Calculated properties

PET-OMat-S (machine-learned potential) gives Cr2Si (P-3m1) (biaxially strained by -1.6% in the (11-20) plane) an energy relative to the unstrained structure of 5.646 meV atom⁻¹ and a half-trace of the in-plane stress tensor (compression negative) of -4.976 GPa.
PBE gives Tl3F2Br (P-6m2) (remark: without LO-TO splitting) a top zone-centre optical mode of 208 cm^-1.